First-principles data

Formula; Space group; Method; Result
C12H11Cl3N3Ru; P-1; r2SCAN+rVV10; "hole mass (at 3° from [101]) 8.6 m_e; hole mass (at 27° from the normal to the bc plane) 13 m_e; hole mass (at 4° from the normal to the ac plane) 46 m_e"
TcLaNa2N4; Pmn21; r2SCAN; "hole mass (along a) 3.2 m_e; hole mass (along c) 3.9 m_e; hole mass (along b) 4.9 m_e"
TlSr2Al2F11; I4/mmm; r2SCAN; "hole mass (in the ab plane) 14 m_e; hole mass (along c) 30 m_e"
SnCd2K2Te4; C2/m; r2SCAN+rVV10; "hole mass (along b) 0.31 m_e; hole mass (along c) 0.56 m_e"
FrCeCl5; Immm; r2SCAN+U; "hole mass (along b) 2.8 m_e; hole mass (along a) 5.8 m_e"
C12H18Cl2N2PdS; P-1; r2SCAN+rVV10; "hole mass (at 18° from [110]) 5.2 m_e; hole mass (at 2° from [1−10]) 5.9 m_e; hole mass (at 18° from the normal to the ab plane) 11 m_e"
C5H4O2N4; P-1; r2SCAN+rVV10; "hole mass (at 20° from the normal to the ab plane) 2.6 m_e; hole mass (at 20° from the normal to the ac plane) 7.5 m_e; hole mass (at 20° from a) 12 m_e"
AuCsPSeS2; C2/m; r2SCAN+rVV10; "hole mass (at 19° from a) 0.75 m_e; hole mass (along b) 1.3 m_e; hole mass (at 19° from the normal to the ab plane) 2.7 m_e"
alluaudite-type NaCu4As3O12; -; r2SCAN; "hole mass (along c) 2.1 m_e; hole mass (normal to the bc plane) 14 m_e"
CrSn2V3P6O24; P1; r2SCAN+U; "hole mass (at 7° from the normal to the bc plane) 25 m_e; hole mass (at 17° from [01−1]) 40 m_e"
Bi2BaS4; P-6; r2SCAN+rVV10; "hole mass (in the ab plane) 4.3 m_e; hole mass (along c) 2.0 m_e"
HfAgGeO5; C2/c; r2SCAN; "hole mass (along b) 5.7 m_e; hole mass (at 11° from a) 7.9 m_e; hole mass (at 11° from the normal to the ab plane) 19 m_e"
CaPbB2O6; R-3; r2SCAN; "hole mass (in the ab plane) 2.1 m_e; hole mass (along c) 7.3 m_e"
RbAuNpSe3; Cmcm; r2SCAN+rVV10; "hole mass (along a) 0.49 m_e; hole mass (along c) 1.5 m_e; hole mass (along b) 44 m_e"
K2Mn3(HPO3)4; R-3m; r2SCAN+U; hole mass (in the ab plane) 18 m_e
In2TlK3Br6; C2/m; r2SCAN+rVV10; "hole mass (at 25° from c) 2.8 m_e; hole mass (at 12° from [101]) 7.2 m_e; hole mass (along b) 8.2 m_e"
YAgNa2Cl6; R3; r2SCAN+rVV10; "hole mass (in the ab plane) 7.9 m_e; hole mass (along c) 4.8 m_e"
MgBaSiS4; P21/m; r2SCAN; "hole mass (along b) 0.46 m_e; hole mass (at 2° from the normal to the bc plane) 6.8 m_e; hole mass (at 2° from c) 11 m_e"
Pu2HgBr6; C2/m; r2SCAN+rVV10; "hole mass (along c) 2.7 m_e; hole mass (along b) 4.5 m_e; hole mass (normal to the bc plane) 5.4 m_e"
RbYBe2F8; C2/m; r2SCAN; "hole mass (at 17° from a) 22 m_e; hole mass (along b) 32 m_e"
Pb2RbCsAs2; P3m1; r2SCAN+rVV10; "hole mass (in the ab plane) 0.55 m_e; hole mass (along c) 0.34 m_e"
C9H20Cl2N2O5Pt; P-1; r2SCAN+rVV10; hole mass (at 7° from the normal to the bc plane) 40 m_e
RbPdVS4; I4/mcm; r2SCAN+rVV10; "hole mass (in the ab plane) 11 m_e; hole mass (along c) 1.3 m_e"
FeNa5F8; Cmmm; r2SCAN+U; "hole mass (along c) 12 m_e; hole mass (along a) 17 m_e"
MoSe4Br; P-1; r2SCAN+rVV10; "hole mass (at 13° from b) 1.1 m_e; hole mass (at 13° from [10−1]) 1.7 m_e; hole mass (at 22° from [101]) 3.3 m_e"
V3CrO9; C2/c; r2SCAN+U; "hole mass (at 9° from the normal to the ab plane) 2.4 m_e; hole mass (along b) 13 m_e"
KMnPO4·H2O; Pmn21; r2SCAN+U; "hole mass (along a) 5.4 m_e; hole mass (along c) 32 m_e"
Na5Li3Cl8; R-3m; r2SCAN; "hole mass (in the ab plane) 2.7 m_e; hole mass (along c) 3.1 m_e"
NpCa5N5; C2/m; r2SCAN; "hole mass (at 15° from c) 4.7 m_e; hole mass (along b) 8.0 m_e; hole mass (at 15° from the normal to the bc plane) 17 m_e"
C22H28N2O2S2; C2; r2SCAN+rVV10; "hole mass (at 25° from the normal to the ab plane) 4.2 m_e; hole mass (at 8° from [10−1]) 7.4 m_e; hole mass (along b) 29 m_e"
BeCs2GeSe4; Fddd; r2SCAN+rVV10; "hole mass (along a) 1.1 m_e; hole mass (along b) 1.3 m_e"
ZnFeF5; P21/c; r2SCAN+U; "hole mass (at 20° from the normal to the bc plane) 3.6 m_e; hole mass (along b) 3.6 m_e; hole mass (at 8° from [10−1]) 41 m_e"